Simulation summary

When the reaction H2S → SH* + H* (dissociative adsorption) on bare α-quartz SiO2(0001), closed by siloxane bridges (1.44 nm² cell) is calculated with r2SCAN+rVV10 (remark: one edge is a state of the slab's back), the position of the slab's highest filled level on the vacuum scale prior to the reaction step is -8.78 eV and the lowest unoccupied orbital energy of the unreacted slab on the vacuum scale is -2.26 eV. When the etch step (*Si)SiF3 + HF(g) → *SiH + SiF4(g) (HF breaking the last Si-Si back bond; once the site has reacted with 2 HF) on H-Si(110) surface with each top Si atom singly terminated (simulation cell of 1.25 nm²) is calculated with r2SCAN+rVV10 (remark: its k-points omit Γ, so the gap may be too wide), the vacuum-referenced highest occupied eigenvalue of the slab prior to the step is -5.54 eV and the slab conduction band minimum (CBM) including surface states, relative to vacuum, before reaction is -3.48 eV.